First-principles data

Q: What does HSE06 give for Ta2NbWRu2 (space group Cmmm) (-1.5% uniaxial strain along [001]) (remark: without LO-TO splitting)?
A: The ω_max(Γ) is 248 cm⁻¹.

Q: What does WC give for HfRuIrTl (space group F-43m) (on the lattice of HfRuIrAl)?
A: The density of electronic states g(E) within roughly 0.2 eV on either side of the Fermi level is 0.132 states/eV per atom.

Task: estimate the PBEsol result for Sc2GaAlN4 (space group I-4).
Answer: Debye characteristic temperature from elastic data 537.6 K

Task: estimate the PBEsol result for In3AlAs2Bi2 (space group P3m1).
Answer: GH 16.91 GPa, modulus of elasticity (Hill average) 45.05 GPa, elastic stiffness c11 65.93 GPa, elastic stiffness c12 34.05 GPa, elastic stiffness c13 29.47 GPa and elastic stiffness c33 85.68 GPa